| Formula | Case | Functional | Remark | Transition-state C–H distance (reacting atoms) [Å] | Transition-state H–Mo distance (reacting atoms) [Å] | Transition-state C–Mo distance (reacting atoms) [Å] |
|---|---|---|---|---|---|---|
| clean (110) facet of Mo | reaction Ru(tmm)(CO)3 → C7H5O3Ru* + H* (by C-H scission; Ru(tmm)(CO)3 = tricarbonyl(trimethylenemethane)ruthenium) at a full inhibitor layer of bis(dimethylamino)dimethylsilane (bound by SiMe2(NMe2)2 → SiC6H17N2* + ½ H2; 2.0 per nm²), lateral cell area: 1.54 nm² | r2SCAN+rVV10 | an unconfirmed saddle; the inhibitors move aside, over an unknown barrier | 1.58 | 1.85 | 3.05 |